Simulation summary

Q: What does rev-vdW-DF2 give for the reaction RuCp2* → Ru(cyclo[CCHCHCHCH])(Cp)* + H* on Ru(0001) precovered with 3.8 NH per nm² (1.59 nm² cell)?
A: The C-H separation at the saddle point for the dissociating bond is 1.52 Å, the modulus of the imaginary harmonic frequency of the transition structure on a rigid slab is 797 cm-1, the net charge on the adsorbate at the saddle point (Bader partitioning) is -0.22 e and the ZPE difference between transition state and initial state is -0.22 eV.